DFT results

Ag1 O4 Pt1 Sc1 (space group Imma), neutral V_Ag center, 28 atoms per supercell, pure elements as reference / r²SCAN+D3(BJ) / E_f 1.31 eV
ordered Cd₀.₂₅Hg₀.₇₅Se₀.₅Te₀.₅(11-20) surface (space group R3m), 6.7 Å thick / HSE12 / electron affinity (EA) 3.95 eV
Sc2SiSe (space group R-3m), (11-20) surface, 7.6 Å film / DFT-PBEsol / work function 3.98 eV
WVO4 (space group I41md), (110) surface, 4.7 Å film / DFT-r2SCAN / electron affinity (EA) 5.07 eV
Ga1 N1 Nb2(11-20) surface (space group P6₃/mmc), 7.8 Å thick / PET-OMAD-S (machine-learned potential) / surface energy per unit area 2.02 J/m²
Al2 Ga3 In1 N6(10-10) surface (space group P31m), 9.6 Å thick / DFT-PBEsol / ionization potential (IP) 6.02 eV
ordered In₀.₆Ga₀.₄N (space group Imm2) / DFT-r2SCAN / a-axis lattice constant 3.373 angstrom / b-axis length 16.93 angstrom / c lattice constant 4.824 angstrom
Al3 N1 P2 (space group P3m1) / TM / theoretical largest Eg near the Fermi energy 0.352 eV / theoretical gap between the highest occupied and lowest unoccupied levels 0.352 eV